[r²SCAN ΔSCF on r²SCAN+rVV10 geometries] (101) surface of α-cristobalite SiO2 with a single-silanol density of 4.9 nm⁻², C atom (in C2H7HfO3Zn; bonded to 3 H and C) of the adsorbed product of the step Hf-O-H* + ZnEt2 → Hf-O-ZnEt* + C2H6 (earlier: HfCl4 binds at O-H and loses Cl as HCl, then H2O replaces the grafted group's Cl with OH, releasing HCl (three times)), adsorption density 0.61 nm⁻² (remark: not checked against measurements; the product may have lower forms): core-level C 1s binding-energy shift (relative to C bonded to 3 H and C in gaseous ZnEt2) = -0.30 eV, initial-state part of the C 1s shift (relative to C bonded to 3 H and C in gaseous ZnEt2) = 0.45 eV, final-state (screening) part of the C 1s shift (relative to C bonded to 3 H and C in gaseous ZnEt2) = -0.75 eV
[rev-vdW-DF2] reaction Rh(acac)3(g) + 18 HCOOH(g) → Rh(s) + 33 CO(g) + 39/2 H2(g) + 9 H2O(g), acac: acetylacetonate (remark: this method missed its lab check, putting depositions too far uphill): electronic reaction energy = 38.67 eV, reaction free energy with each gas at 1 bar (200 °C) = 3.78 eV, reaction free energy with each gas at 1 bar (300 °C) = -2.25 eV, reaction free energy with each gas at 1 bar (400 °C) = -8.28 eV
[one-shot HSE06 on r²SCAN+rVV10 orbitals and geometries] slab model of the orthorhombic Pca21 ZrO2 (001) surface (free-standing, 6 cation layers), polar direction c, 27 Å² surface cell with 1 H⁺ attached to the negative face and 1 Cl⁻ to the positive face (remark: not checked against measurements; sensitive to the arrangement of H; the k-mesh can miss a band edge): electron affinity (from the bulk band edge, polarization's positive face) = 2.31 eV, electron affinity (from the bulk band edge, polarization's negative face) = 2.00 eV
[rev-vdW-DF2//r²SCAN+rVV10] β-Si3N4(0001) with NH2 at 6.0 × 10¹⁴ cm⁻² and NH at 6.0 × 10¹⁴ cm⁻², reaction N-H* + SiH3(NMe2) → N-SiH3* + HNMe2 (first ligand exchange), 1.50 nm² supercell (remark: r2SCAN+rVV10 missed its lab check on barriers): activation barrier (from the adsorbed state) = 1.08 eV, transition-state energy (relative to the separated reactants) = 0.73 eV, reverse barrier (from the adsorbed products) = 1.25 eV, overall barrier (largest rise from any state to a later one, desorption included) = 1.08 eV
[DFT-r2SCAN] tetragonal (P42/nmc) ZrO2 with Fe on 12.5% of the cation sites and compensating vacancies on 3.12% of the O sites, stress-free, one quasi-random Zr28Fe4O62 cell (remark: the same calculation in r2SCAN+rVV10 missed its lab check; the tetragonal cell is distorted, and is tetragonal only on average): energy relative to the polar Pca21 phase = -22.3 meV per formula unit
[HSE06 on r²SCAN geometries] amorphous multicomponent oxide with In, Ga and Zn cations in a mole ratio of 2:2:1, In atom (bonded to 6 O and 1 H; to 6 O without the defect; 2.17 Å from the defect) at interstitial H (charge -1; as H on metal; nearest metals In at 2.0 Å, Ga at 2.1 Å, In at 2.2 Å, Ga at 2.6 Å and Ga at 3.0 Å) (remark: such values missed their lab check, which had only other elements; a learned potential made the glass; usually not the lowest form at this charge): quadrupole coupling C_Q of ¹¹⁵In = -293 MHz
[r²SCAN ΔSCF on r²SCAN+rVV10 geometries] a-Al2O3 functionalized with OH at 7.2 groups/nm², surface O atom (bonded to H and 2 Al; donating an H bond to O; 2.5 Å below the adsorbate-free surface's top heavy atom) beside intact adsorbed GeCl4, adsorption density 0.90 nm⁻² (remark: its lab check passed, but had no case like this; one small patch, and a learned potential made the glass; the surface is metastable, as it has a lower form; a bond of the surface opens): core-level O 1s binding energy (from the vacuum level of the adsorbate-free surface, calibrated to one measured line) = 537.64 eV, core-level O 1s binding-energy shift (relative to the substrate's own line) = 1.61 eV, initial-state part of the O 1s shift (relative to the substrate's own line) = 1.21 eV, final-state (screening) part of the O 1s shift (relative to the substrate's own line) = 0.40 eV
[TASK] C on Si's site near the interface of SiO2 on the polar faces of 4H-SiC, 0.8 Å into the 4H-SiC from interface 1, the Si face, (0001), of 4H-SiC against SiO2, at a site bonded to 3 C + 1 O (remark: one site in one model; a metastable level in HSE06; not converged with the cell's size; the same calculation in HSE06 missed its lab check): transition level above valence band of 4H-SiC (-1/-2) = 2.70 eV